Computed values

compound; space group; case; method; remark; minimum atomic pair distance r_min [Å]
Ti₂GaSeS₂; C2, No. 5; -; PBEsol; -; 2.449
ordered Zr₀.₆Ti₀.₄C; C2/m, No. 12; -; PBE; -; 2.211
ScCu3In2O6; C2/m; -; PBEsol; -; 1.815
monoclinic ZrO2; P21/c; -; PBE; -; 2.058
CaAl₂C₂; P2/m, No. 10; -; PBE; -; 1.924
hafnium oxysulfide(001) surface; P2₁3, No. 198; 8.5 Å film; PBEsol; doubtful; 1.912
ordered Pd₂Ge₀.₅Si₀.₅; C2/m, No. 12; -; PBEsol; -; 2.433
Ga₆P₃Sb₂As; C2, No. 5; -; r2SCAN; -; 2.391
ordered Ta₀.₅Nb₀.₅Al₃; C2/m, No. 12; -; PBE; -; 2.723
wolframite indium tantalate; -; -; r2SCAN; -; 1.896
Ti₆CN₅; C2/m, No. 12; -; PBE; -; 2.091
SiGe₂N₄; P2₁/m, No. 11; -; PBEsol; -; 1.731
ordered Ta₀.₂₅Nb₀.₇₅As₀.₂₅P₀.₇₅; Cm, No. 8; -; PBE; -; 2.539
sodium hydrosulfide; P2₁/m, No. 11; -; r2SCAN; -; 1.344
CoCrSi₂; P2₁, No. 4; -; PBEsol; -; 2.254